[MACE-MPA-0 (machine-learned potential)] chalcopyrite CdGeAs2 [I-42d], +0.75% biaxial strain in the (001) plane: energy relative to the unstrained cell = 0.577 meV/atom, mean in-plane stress, positive in tension = 0.469 GPa